Simulation summary

We ran r2SCAN+SOC on AuGeP2 in I-42d (on the lattice of CuGeP2) and found that its electronic DOS in a window of about ±0.2 eV centered on the Fermi energy is 0.452 states/eV per atom.
We ran optB86b-vdW on Ba4ZnCd in Cmmm (-1.5% biaxial strain in the (001) plane) and found that its electronic DOS in a window of about ±0.2 eV centered on the Fermi energy is 1.079 states/eV per atom.
We ran DFT (LDA) on B3GaSb4 in P3m1 and found that its electronic DOS in a window of about ±0.2 eV centered on the Fermi energy is 0.146 states/eV per atom.
When SrPt2ZnIn intermetallic in I-4m2 is calculated with DFT (r2SCAN), the electronic DOS in a window of about ±0.2 eV centered on the Fermi energy is 0.402 states/eV per atom, the unscreened plasma energy averaged over polarisation directions is 5.656 eV, the ħω_p,ab is 5.586 eV, the c-axis unscreened plasma energy is 5.793 eV, the orientation-averaged ρλ product is 13.23 10⁻¹⁶ Ω m² and the product of resistivity and electron mean free path in the ab plane is 13.19 10⁻¹⁶ Ω m².
We ran DFT (r2SCAN) on V2Sn in I4/mmm and found that its electronic DOS in a window of about ±0.2 eV centered on the Fermi energy is 0.636 states/eV per atom, its Fermi velocity averaged over the Fermi surface is 3.391 10⁵ m/s, its unscreened plasma energy averaged over polarisation directions is 3.887 eV, its ħω_p,ab is 3.851 eV, its c-axis unscreened plasma energy is 3.959 eV and its orientation-averaged ρλ product is 13.07 10⁻¹⁶ Ω m².
We ran WC on In3Sb2 in P-3m1 and found that its electronic DOS in a window of about ±0.2 eV centered on the Fermi energy is 0.365 states/eV per atom.
When CuNiSb in P4/nmm is calculated with HSEsol, the electronic DOS in a window of about ±0.2 eV centered on the Fermi energy is 0.400 states/eV per atom.
We ran PBEsol+SOC on Ti in Pm-3n and found that its electronic DOS in a window of about ±0.2 eV centered on the Fermi energy is 2.354 states/eV per atom, its maximum site-projected spin moment is 0.440 μB and its magnitude of the largest atomic orbital magnetic moment is 0.007 μB.
We ran DFT (PBEsol) on nickel gallium oxide (NiGaO3) in P6_3/mmc (+0.5% biaxial strain in the (11-20) plane) and found that its electronic DOS in a window of about ±0.2 eV centered on the Fermi energy is 0.256 states/eV per atom, its DOS spin polarization near EF is 99.29 %, its maximum site-projected spin moment is 0.768 μB, its strain energy is 0.320 meV per atom and its average in-plane normal stress (+ tensile, − compressive) is 1.000 GPa.
We ran HISS on RuPdCuGa intermetallic in Pmmm and found that its electronic DOS in a window of about ±0.2 eV centered on the Fermi energy is 0.387 states/eV per atom and its Fermi velocity averaged over the Fermi surface is 4.269 10⁵ m/s.
We ran hybrid DFT (HSE06) on ordered Sr0.5Ca1.5Ga in P4mm (remark: doubtful) and found that its electronic DOS in a window of about ±0.2 eV centered on the Fermi energy is 0.597 states/eV per atom.
We ran DFT (r2SCAN) on zinc tin lead antimonide (Zn2SnPbSb4) in I-4 and found that its electronic DOS in a window of about ±0.2 eV centered on the Fermi energy is 0.050 states/eV per atom.
We ran LAK on ordered Sr0.5Ca0.5N2 in C2 (+2% uniaxial strain along [010]) and found that its electronic DOS in a window of about ±0.2 eV centered on the Fermi energy is 0.442 states/eV per atom.
We ran DFT (PBEsol) on SrCu2GeP in I4mm and found that its electronic DOS in a window of about ±0.2 eV centered on the Fermi energy is 0.244 states/eV per atom, its GH is 59.17 GPa, its isotropic Young's modulus in the Voigt–Reuss–Hill (VRH) scheme is 145.6 GPa, its elastic stiffness constant C11 is 170.5 GPa, its elastic stiffness constant C12 is 40.60 GPa and its elastic stiffness constant C13 is 58.44 GPa.
We ran BEEF-vdW on AgCuAl2 intermetallic in Pmm2 and found that its electronic DOS in a window of about ±0.2 eV centered on the Fermi energy is 0.212 states/eV per atom and its Fermi velocity averaged over the Fermi surface is 8.294 10⁵ m/s.
We ran DFT (r2SCAN) on barium lanthanum oxide (Ba3LaO4) in C2/m (-4.5% biaxial strain in the (001) plane, other dimensions held) and found that its electronic DOS in a window of about ±0.2 eV centered on the Fermi energy is 0.206 states/eV per atom, its strain energy is 57.76 meV per atom and its average in-plane normal stress (+ tensile, − compressive) is -11.63 GPa.
When ZrReSe3Te in P3m1 (at 4 GPa) is calculated with optB88-vdW, the electronic DOS in a window of about ±0.2 eV centered on the Fermi energy is 0.709 states/eV per atom.
When Sc2ZnAl3 intermetallic in Pmm2 is calculated with HSE12s, the electronic DOS in a window of about ±0.2 eV centered on the Fermi energy is 0.351 states/eV per atom.
When Hf2MnAu intermetallic in P4/mmm (on the lattice of Hf2MoAu) is calculated with DFT (PBEsol), the electronic DOS in a window of about ±0.2 eV centered on the Fermi energy is 0.644 states/eV per atom and the Fermi velocity averaged over the Fermi surface is 3.971 10⁵ m/s.
We ran DFT (PBEsol) on LaTiPt2Ga in I-4m2 and found that its electronic DOS in a window of about ±0.2 eV centered on the Fermi energy is 0.886 states/eV per atom, its GH is 28.24 GPa, its isotropic Young's modulus in the Voigt–Reuss–Hill (VRH) scheme is 79.19 GPa, its elastic stiffness constant C11 is 159.4 GPa, its elastic stiffness constant C12 is 114.2 GPa and its elastic stiffness constant C13 is 119.7 GPa.
We ran MS-B86bl on Ti2TaAl5 intermetallic in Pmm2 and found that its electronic DOS in a window of about ±0.2 eV centered on the Fermi energy is 0.452 states/eV per atom.
We ran DFT (r2SCAN) on BaZn2Al intermetallic in R-3m and found that its electronic DOS in a window of about ±0.2 eV centered on the Fermi energy is 0.606 states/eV per atom, its Fermi velocity averaged over the Fermi surface is 5.299 10⁵ m/s, its unscreened plasma energy averaged over polarisation directions is 4.803 eV, its ħω_p,ab is 5.433 eV, its c-axis unscreened plasma energy is 3.190 eV and its orientation-averaged ρλ product is 13.93 10⁻¹⁶ Ω m².
When Ga4SSe3Te2 in R3m is calculated with HSE06+D3(BJ), the electronic DOS in a window of about ±0.2 eV centered on the Fermi energy is 0.196 states/eV per atom.
We ran DFT (PBEsol) on ruthenium oxide (Ru2O3) in Immm and found that its electronic DOS in a window of about ±0.2 eV centered on the Fermi energy is 0.834 states/eV per atom, its unscreened plasma energy averaged over polarisation directions is 3.173 eV and its orientation-averaged ρλ product is 12.60 10⁻¹⁶ Ω m².